Calculated properties

- Ba1 O5 Zr2 (space group C2/m): rigid-ion Morse (force field) (remark: without LO-TO splitting) highest optical phonon frequency at Γ 911 cm^-1
- GeBi2Se2Te2, sheet: DFT-PBEsol (remark: without LO-TO splitting) highest optical phonon frequency at Γ 183 cm^-1